Calculated properties

| formula | symmetry | functional | remark | enthalpy of mixing ΔH_mix from the P4mm end members SrCaRu2Ge2 and SrCaRu2Si2 [meV atom⁻¹] |
|---|---|---|---|---|
| ordered Sr0.5Ca0.5RuSi0.5Ge0.5 | P4mm, no. 99 | TPSS | doubtful: it includes the strain energy of another functional's geometry | -3.883 |